Simulation summary

Within DFT (PBEsol), Sr2Rh (Fm-3m) is found to have an electronic density of states near the Fermi level (within about 0.2 eV) of 0.956 states/eV per atom and a ⟨vF⟩ of 3.308 10⁵ m/s. The (001) surface of V2Pt (Fmmm) (t_film = 5.9 Å) was studied in DFT (r2SCAN) (remark: doubtful), where its vacuum work function equals 4.91 eV. Co2S25 (P1) (long dopant–dopant distance) was studied in PBEsol+DMFT, where its largest persistent d-electron local moment in the paramagnet equals 1.673 μ_B and its highest instantaneous on-site magnetic moment of the d electrons equals 1.856 μ_B. Within optB88-vdW, substitutional Zr on the Bi site (Zr(Bi)) in kawazulite (Bi2Te2Se) (1 in every 14 substituted) (remark: doubtful: it includes the strain energy of another functional's geometry) is found to have a substitutional energy of -1.82 eV. A neutral missing S atom (V(S)) (site 1 of 4) in NbMoS2Se2 (Pm) (24-atom simulation cell) was studied in hybrid DFT (HSE06), where its electronic density of states near the Fermi level (within about 0.4 eV) equals 0.309 states/eV per atom. A neutral missing Sn atom (V(Sn)) in SnGeTe3 (P-31m) (30-atom simulation cell) was studied in r2SCAN+rVV10, where its electronic density of states near the Fermi level (within about 0.4 eV) equals 0.348 states/eV per atom. Substitutional Sc on the Lu site (Sc(Lu)) in Lu3Au3Sb4 (I-43d) (1 in every 12 substituted) was studied in r2SCAN-L (remark: doubtful: it includes the strain energy of another functional's geometry), where its substitutional energy equals 0.38 eV. Substitutional Zn on the Cu site (Zn(Cu)) in TiCo4Cu (F-43m) (1 in every 4 substituted) was studied in DFT (r2SCAN) (remark: doubtful), where its electronic density of states near the Fermi level (within about 0.4 eV) equals 0.888 states/eV per atom, its spin polarization near EF equals -53.26 %, its total spin magnetic moment of the cell equals 20.85 μ_B and its maximum local spin moment equals 1.612 μ_B. Within DFT (r2SCAN), a neutral As antisite on the Ga site (As(Ga)) (next to 2 As and 2 P) in Ga3PAs2 (C2221) (24-atom simulation cell) is found to have an average nearest-neighbor outward relaxation at the defect site of 0.132 angstrom and a displacement d_max of the most displaced host atom of 0.233 angstrom. Within DFT (r2SCAN), substitutional Al on the Zn site (Al(Zn)) in Ti2Pt3Zn2 (R-3m) (1 in every 8 substituted) is found to have a substitutional energy of -0.54 eV. The (100) surface of HfTiZnGa (I-4m2) (t_film = 8.2 Å) was studied in TM (remark: doubtful: it includes the strain energy of another functional's geometry), where its surface energy σ equals 2.06 J/m². Within rVV10, Sr2Pd2Au2As2BiSb (Imma) (remark: doubtful: it includes the strain energy of another functional's geometry) is found to have a formation enthalpy of -0.53 eV/atom. The (11-20) surface of CoPtNi5 (R3m) (t_film = 3.8 Å) was studied in PBEsol+DMFT, where its largest persistent d-electron local moment in the paramagnet equals 1.619 μ_B, its highest instantaneous on-site magnetic moment of the d electrons equals 1.888 μ_B and its quasiparticle mass enhancement equals 3.649. Within hybrid DFT (HSE06), a (100) thin film of SrInAlTe4 (roughly 12 angstroms thick, using the ordered phase's crystallographic axes, outermost tellurium atoms replaced by selenium) is found to have a theoretical smallest valence-to-conduction band gap at the same k-point of 2.126 eV. Within DFT (LDA), the (100) surface of La3Ni2Ge2 (Immm) (t_film = 8.5 Å) is found to have a theoretical electronic band gap of 0.00 eV. Fe3Co2Ni7 (C2) was studied in PBEsol+DMFT, where its largest persistent d-electron local moment in the paramagnet equals 2.420 μ_B and its highest instantaneous on-site magnetic moment of the d electrons equals 2.686 μ_B. Within hybrid DFT (HSE06), Hf3ZrPt4Al2Bi2 (C2) (remark: doubtful: it includes the strain energy of another functional's geometry) is found to have an excess enthalpy over a mechanical mixture of I-42d Zr2Pt2AlBi and I-42d Hf2Pt2AlBi of -0.209 meV/atom. A neutral missing O atom (Va(O)) (site 2 of 4) in MnVP2O8F2 (P-1) (28-atom simulation cell) was studied in DFT (r2SCAN), where its total spin magnetic moment of the cell equals 10 μ_B and its maximum local spin moment equals 3.426 μ_B. Mg3Rh3In (R-3m) was studied in LAK, where its electronic density of states near the Fermi level (within about 0.4 eV) equals 0.278 states/eV per atom. Within hybrid DFT (HSE06), the (101) surface of Ti2Cr (I4/mmm) (8.7 Å film) is found to have a vacuum work function of 3.52 eV. A neutral Ta vacancy in TaIrRhZn (I-4m2) (32-atom cell) was studied in HISS, where its electronic density of states near the Fermi level (within about 0.4 eV) equals 0.304 states/eV per atom. The (010) surface of Y2Al (Pnma) (5.1 Å film) was studied in DFT (PBEsol), where its vacuum work function equals 3.14 eV. Within DFT (r2SCAN), the (110) surface of PdAuIn2 (P4/mmm) (7.0 Å film) is found to have a vacuum work function of 4.51 eV. ScZn2SbO6 (R3) was studied in DFT (PBEsol), where its theoretical largest eigenvalue gap in the neighborhood of the Fermi level equals 2.589 eV and its theoretical HOMO-LUMO energy gap ΔEHL equals 2.589 eV. The (10-10) surface of Mn2ZnO6 (P-31m) (12.4 Å film) was studied in hybrid DFT (HSE06), where its theoretical electronic band gap equals 0.00 eV. A sheet of InSe2 (C2/m) (1 layer) was studied in HSE03, where its E_vac − E_CBM equals 4.74 eV. The (10-10) surface of Pd2NiTe6 (P-31m) (t_film = 17.9 Å) was studied in SOGGA, where its theoretical electronic band gap equals 0.00 eV. Ga2Al3AsSb4 (Cm) was studied in hybrid DFT (HSE06), where its shortest interatomic distance equals 2.475 angstrom. Nb8TaAl3Mo4 (Pm-3m) was studied in DFT (PBEsol), where its formation enthalpy equals -0.09 eV/atom. Substitutional As on the N site (As(N)) in δ′-NbN (P63/mmc) (1 in every 18 substituted) was studied in optB88-vdW (remark: doubtful: it includes the strain energy of another functional's geometry), where its substitutional energy equals 5.41 eV. Within WC, Hf3Zr3In8 (Amm2) is found to have an electronic density of states near the Fermi level (within about 0.4 eV) of 0.661 states/eV per atom. A neutral missing Al atom (V(Al)) in Sc4AgCu2Al (R-3m) (pure-element reservoirs, 32-atom supercell) was studied in hybrid DFT (HSE06) (remark: doubtful: it includes the strain energy of another functional's geometry), where its energy of formation equals 1.88 eV.